Calculated properties

tellurium-doped Hf0.5Zr0.5O2 in the polar Pca2_1 phase, Te on 6.25% of cation sites (fully relaxed, single Hf15Zr15Te2O64 SQS) was studied in r²SCAN+rVV10, where its effective coordination of Te atoms equals 4.5, its average bond length of Te equals 2.060 Å, its effective coordination of Hf atoms equals 6.8, its average bond length of Hf equals 2.135 Å, its effective coordination of Zr atoms equals 6.8 and its average bond length of Zr equals 2.148 Å.
Within r²SCAN+rVV10, Te-doped tetragonal HfO2 (P42/nmc) with 6.25% of the cation sites substituted (fully relaxed, single Hf30Te2O64 SQS) (remark: the tetragonal cell is distorted, and is tetragonal only on average) is found to have an effective coordination of Te atoms of 4.1, an average bond length of Te of 2.032 Å, an effective coordination of Hf atoms of 6.5, an average bond length of Hf of 2.130 Å, an effective coordination of O atoms of 3.2 and an average bond length of O of 2.128 Å.
monoclinic P21/c ZrO2 doped with 3.12% Te on the cation sites (fully relaxed, single Zr31TeO64 SQS) was studied in r²SCAN+rVV10, where its effective coordination of Te atoms equals 4.1, its average bond length of Te equals 2.032 Å, its effective coordination of Zr atoms equals 6.7, its average bond length of Zr equals 2.143 Å, its effective coordination of O atoms equals 3.4 and its average bond length of O equals 2.142 Å.